a shorted capacitor of polar (Pca21) Hf0.5Zr0.5O2 (001) between W(110) electrodes (10 cation planes thick, ordered alloy, bcc W strained to fit the film, abrupt single-domain model, polarization counted from cubic fluorite, at the interface that the polarization points away from) was studied in r2SCAN+rVV10 (remark: not checked against measurements), where its number of contacts per unit area between film Hf and electrode W atoms equals 15.1 per nm², its closest Hf(film)···W(electrode) contact equals 2.95 Å and its ⟨d⟩ of Hf(film)–W(electrode) contacts equals 3.52 Å. a ferroelectric Pca2_1 Hf$_{0.5}$Zr$_{0.5}$O$_2$(001) film sandwiched between W-terminated WN(0001) electrodes under short-circuit conditions (8 cation planes thick, ordered alloy, NiAs-type WN strained to fit the film, abrupt single-domain model, polarization counted from cubic fluorite, at the interface that the polarization points toward) was studied in r2SCAN+rVV10 (remark: not checked against measurements; the electrode is strained by up to 7.2%), where its number of contacts per unit area between film Hf and electrode W atoms equals 18.9 per nm², its closest Hf(film)···W(electrode) contact equals 2.92 Å and its ⟨d⟩ of Hf(film)–W(electrode) contacts equals 3.44 Å.